DFT results

When Sn<sub>2</sub>InGeTe<sub>4</sub> (P2/m) is calculated with r2SCAN+rVV10, the states at the Fermi level per eV per atom of its element (Te 5s) is 0.023 and the states at the Fermi level per eV per atom of its element (Te 5p) is 0.26.
When Zn<sub>3</sub>Pt<sub>2</sub>Ni (P4/mmm) is calculated with DFT-r2SCAN, the states at the Fermi level per eV per atom of its element (Ni 3d) is 0.39, the states at the Fermi level per eV per atom of its element (Pt 5d) is 0.15 and the states at the Fermi level per eV per atom of its element (Zn 3d) is 0.008.
We ran DFT-r2SCAN on Ga<sub>2</sub>La<sub>3</sub>Ca (Pmc2<sub>1</sub>) and found that its states at the Fermi level per eV per atom of its element (Ca 3d) is 0.26, its states at the Fermi level per eV per atom of its element (La 5d) is 1.01, its states at the Fermi level per eV per atom of its element (La 4f) is 0.098, its states at the Fermi level per eV per atom of its element (Ga 4s) is 0.020 and its states at the Fermi level per eV per atom of its element (Ga 4p) is 0.29.
We ran DFT-r2SCAN on Pd<sub>5</sub>Te (C2/m) and found that its states at the Fermi level per eV per atom of its element (Pd 4d) is 0.43, its states at the Fermi level per eV per atom of its element (Te 5s) is 0.12 and its states at the Fermi level per eV per atom of its element (Te 5p) is 0.47.
When AlBa<sub>6</sub>Sb<sub>2</sub> (P-62m) is calculated with r2SCAN+rVV10, the states at the Fermi level per eV per atom of its element (Ba 5d) is 0.66, the states at the Fermi level per eV per atom of its element (Al 3p) is 0.32, the states at the Fermi level per eV per atom of its element (Sb 5s) is 0.005 and the states at the Fermi level per eV per atom of its element (Sb 5p) is 0.071.
We ran DFT-r2SCAN on InRuY (P2<sub>1</sub>/m) and found that its states at the Fermi level per eV per atom of its element (Y 4d) is 0.46, its states at the Fermi level per eV per atom of its element (Ru 4d) is 0.74, its states at the Fermi level per eV per atom of its element (In 5s) is 0.060 and its states at the Fermi level per eV per atom of its element (In 5p) is 0.39.
We ran DFT-r2SCAN on SnGa<sub>3</sub>Zn<sub>4</sub>La<sub>2</sub> (P-4m2) and found that its states at the Fermi level per eV per atom of its element (La 5d) is 0.49, its states at the Fermi level per eV per atom of its element (La 4f) is 0.11, its states at the Fermi level per eV per atom of its element (Zn 3d) is 0.011, its states at the Fermi level per eV per atom of its element (Ga 4s) is 0.053, its states at the Fermi level per eV per atom of its element (Ga 4p) is 0.31 and its states at the Fermi level per eV per atom of its element (Sn 5s) is 0.065.
When Mn<sub>6</sub>Ta<sub>5</sub>Hf (Cmmm) is calculated with DFT-r2SCAN, the states at the Fermi level per eV per atom of its element (Hf 5d) is 0.13, the states at the Fermi level per eV per atom of its element (Ta 5d) is 0.13 and the states at the Fermi level per eV per atom of its element (Mn 3d) is 0.46.
When Ru<sub>2</sub>LaSi<sub>2</sub>N (I4/mmm) is calculated with DFT-r2SCAN, the states at the Fermi level per eV per atom of its element (La 5d) is 0.25, the states at the Fermi level per eV per atom of its element (La 4f) is 0.035, the states at the Fermi level per eV per atom of its element (Ru 4d) is 0.41, the states at the Fermi level per eV per atom of its element (Si 3p) is 0.049 and the states at the Fermi level per eV per atom of its element (N 2p) is 0.027.
When Ca12Rh5 (I4/m) is calculated with DFT-r2SCAN, the states at the Fermi level per eV per atom of its element (Ca 3d) is 0.25 and the states at the Fermi level per eV per atom of its element (Rh 4d) is 0.14.
When Zn<sub>4</sub>CuPt<sub>3</sub>Sr<sub>2</sub> (P-4m2) is calculated with DFT-r2SCAN, the states at the Fermi level per eV per atom of its element (Sr 4d) is 0.39, the states at the Fermi level per eV per atom of its element (Pt 5d) is 0.20, the states at the Fermi level per eV per atom of its element (Cu 3d) is 0.076 and the states at the Fermi level per eV per atom of its element (Zn 3d) is 0.008.
We ran DFT-r2SCAN on Zn<sub>6</sub>Au<sub>4</sub>Sr (P-6m2) and found that its states at the Fermi level per eV per atom of its element (Sr 4d) is 0.72, its states at the Fermi level per eV per atom of its element (Au 5d) is 0.070 and its states at the Fermi level per eV per atom of its element (Zn 3d) is 0.007.
When YMnSe3 (Pnma) is calculated with DFT-r2SCAN, the states at the Fermi level per eV per atom of its element (Y 4d) is 0.12, the states at the Fermi level per eV per atom of its element (Mn 3d) is 0.27 and the states at the Fermi level per eV per atom of its element (Se 4p) is 0.27.
We ran DFT-r2SCAN on InZn<sub>2</sub>Ca (Pmma) and found that its states at the Fermi level per eV per atom of its element (Ca 3d) is 0.40, its states at the Fermi level per eV per atom of its element (Zn 3d) is 0.008, its states at the Fermi level per eV per atom of its element (In 5s) is 0.076 and its states at the Fermi level per eV per atom of its element (In 5p) is 0.45.
We ran DFT-r2SCAN on AgPt<sub>4</sub>Fe<sub>3</sub> (P4/mmm) and found that its states at the Fermi level per eV per atom of its element (Fe 3d) is 0.91, its states at the Fermi level per eV per atom of its element (Pt 5d) is 0.27 and its states at the Fermi level per eV per atom of its element (Ag 4d) is 0.083.
We ran DFT-r2SCAN on Fe2As3S (Pm) and found that its states at the Fermi level per eV per atom of its element (Fe 3d) is 0.37, its states at the Fermi level per eV per atom of its element (As 4s) is 0.006, its states at the Fermi level per eV per atom of its element (As 4p) is 0.081 and its states at the Fermi level per eV per atom of its element (S 3p) is 0.080.
When Au<sub>3</sub>Cu<sub>2</sub>Ba (P6/mmm) is calculated with DFT-r2SCAN, the states at the Fermi level per eV per atom of its element (Ba 5d) is 0.76, the states at the Fermi level per eV per atom of its element (Cu 3d) is 0.099 and the states at the Fermi level per eV per atom of its element (Au 5d) is 0.13.
We ran DFT-r2SCAN on GaCo (P2<sub>1</sub>) and found that its states at the Fermi level per eV per atom of its element (Co 3d) is 0.83, its states at the Fermi level per eV per atom of its element (Ga 4s) is 0.042 and its states at the Fermi level per eV per atom of its element (Ga 4p) is 0.19.
When Sn<sub>2</sub>VTi<sub>3</sub>N<sub>2</sub> (P3m1) is calculated with DFT-r2SCAN, the states at the Fermi level per eV per atom of its element (Ti 3d) is 0.95, the states at the Fermi level per eV per atom of its element (V 3d) is 1.04, the states at the Fermi level per eV per atom of its element (Sn 5s) is 0.031, the states at the Fermi level per eV per atom of its element (Sn 5p) is 0.20 and the states at the Fermi level per eV per atom of its element (N 2p) is 0.067.
When CuZr<sub>4</sub>Ge (I422) is calculated with DFT-r2SCAN, the states at the Fermi level per eV per atom of its element (Zr 4d) is 1.43, the states at the Fermi level per eV per atom of its element (Cu 3d) is 0.24, the states at the Fermi level per eV per atom of its element (Ge 4s) is 0.011 and the states at the Fermi level per eV per atom of its element (Ge 4p) is 0.29.
We ran DFT-r2SCAN on Cu8Ge3 (C2/m) and found that its states at the Fermi level per eV per atom of its element (Cu 3d) is 0.11, its states at the Fermi level per eV per atom of its element (Ge 4s) is 0.099 and its states at the Fermi level per eV per atom of its element (Ge 4p) is 0.46.
When HfTi4Ir5 (P4/mmm) is calculated with DFT-r2SCAN, the states at the Fermi level per eV per atom of its element (Hf 5d) is 0.78, the states at the Fermi level per eV per atom of its element (Ti 3d) is 1.04 and the states at the Fermi level per eV per atom of its element (Ir 5d) is 0.34.
When Sc4CuAg3 (P4/mmm) is calculated with DFT-r2SCAN, the states at the Fermi level per eV per atom of its element (Sc 3d) is 0.87, the states at the Fermi level per eV per atom of its element (Cu 3d) is 0.11 and the states at the Fermi level per eV per atom of its element (Ag 4d) is 0.062.
When YAgP2 (P4/nmm) is calculated with DFT-r2SCAN, the states at the Fermi level per eV per atom of its element (Y 4d) is 0.13, the states at the Fermi level per eV per atom of its element (Ag 4d) is 0.050 and the states at the Fermi level per eV per atom of its element (P 3p) is 0.29.